{"formula": "interstitial Cl in amorphous InGaZnO4", "case": "at a site where it rests at charge -1 as a chloride ion, with Cl bonded to In at 2.57 Å, In at 2.81 Å, In at 2.93 Å, Fermi level at the conduction band minimum, against ½Cl2", "xc": "r²SCAN", "remark": "a learned potential made the glass; not checked against measurements; one site in one model; includes a lasting rearrangement of the glass", "formation energy (charge -1) [eV]": -1.25}
{"formula": "amorphous SiO₂ with a surface OH density of 4.1 nm⁻²", "case": "etch step (*O)SiF3 + H2O(g) + H2O(g) → *OH + H2O(g) + SiF3(OH)(g) (H2O breaking the last Si-O back bond, with a second H2O as the proton's relay; once the site has reacted with 2 HF), at the silicon atom originally bound to fluorine at 1.56, 1.57 and 1.57 Å and to oxygen at 1.60 Å, with the 1.60 Å bond being cleaved, 1.45 nm² slab model", "xc": "HSE06-D3(BJ)//r2SCAN+rVV10 with a CCSD(T) cluster correction", "remark": "r2SCAN+rVV10 missed its lab check on barriers; one patch of a glass that a learned potential made; one site of one small amorphous model; the surface is metastable, as it has a lower form", "activation barrier (from the adsorbed state) [eV]": 0.76, "transition-state energy (relative to the separated reactants) [eV]": -0.33, "reverse barrier (from the adsorbed products) [eV]": 0.32, "overall barrier (largest rise from any state to a later one, desorption included) [eV]": 1.28}